Calculations on CdGa4P4Se [R3m] (on the lattice of CdGa4As4Se) with AK13 yield an electron band mass of 0.15 m_e. With DFT-HSE06, we obtain for As$_2$Ca$_3$La$_3$PS$_3$ [Cm, no. 8] (remark: doubtful) an electron band mass of 0.33 m_e. With MGGAC, we obtain for Ba$_3$Ga$_2$O$_6$ [I4/mmm, no. 139] an electron band mass of 0.42 m_e. Calculations on PtN2 [Pa-3] (-1.5% biaxial strain in the (111) plane) with DFT-r2SCAN yield an electron band mass of 0.46 m_e. With PBEsol+D3(BJ), we obtain for C$_{20}$F$_{14}$N$_4$ [P-1, no. 2] (at 3 GPa) (remark: doubtful) an electron band mass of 3.35 m_e. Calculations on CsH [Pm-3m] (+3% biaxial strain in the (111) plane, other dimensions held) with WC (remark: doubtful) yield an electron band mass of 0.37 m_e. With DFT-r2SCAN, we obtain for tetragonal P$_2$Zn$_3$ an electron band mass of 0.18 m_e. With DFT (LDA), we obtain for CsMnO$_4$Rb$_2$ [I-42m, no. 121] (remark: doubtful) an electron band mass of 1.39 m_e. With DFT (LDA), we obtain for AgAlSc$_4$Se$_8$ [P-42m, no. 111] (-1.2% uniaxial strain along [100]) (remark: doubtful) an electron band mass of 2.44 m_e. With r2SCAN+D3(BJ), we obtain for C$_{14}$H$_8$N$_2$Se$_3$ [Pca2$_1$, no. 29] (remark: doubtful: the cell isn't fully relaxed) an electron band mass of 2.70 m_e. Calculations on Mg$_6$SeTe$_5$ [C2/m, no. 12] (-1.2% uniaxial strain along [010]) with TASK (remark: doubtful) yield an electron band mass of 0.28 m_e. Calculations on C$_2$H$_6$N$_{10}$S$_2$ [P-1, no. 2] with rVV10 (remark: doubtful: two programs disagree under rVV10) yield an electron band mass of 2.92 m_e.